low-density a-InGaZnO$_{4}$ (ρ = 5.53 g/cm³), In atom (bonded to 4 O; 3.91 Å from the defect) at interstitial H (charge -1; as H on metal; nearest metals Zn at 1.7 Å, In at 1.9 Å, Zn at 3.0 Å, Ga at 3.3 Å and Ga at 3.5 Å)
functional: LAK on r²SCAN geometries
remark: such values missed their lab check, which had only other elements; a learned potential made the glass; usually not the lowest form at this charge
quadrupole coupling C_Q of ¹¹⁵In: -192 MHz

amorphous In-Zn oxide (In:Zn = 5:1), In atom (bonded to 6 O; 3.91 Å from the defect) (the higher in coupling of 2 such) at an O vacancy holding two H (charge 0; as two H on metals; the missing O was bonded to 4 In and 1 Zn; nearest metals Zn at 1.7 Å, In at 2.4 Å, In at 2.6 Å, In at 2.7 Å and In at 2.7 Å)
functional: HSE06 on r²SCAN geometries
remark: such values missed their lab check, which had only other elements; a learned potential made the glass
quadrupole coupling C_Q of ¹¹⁵In: 238 MHz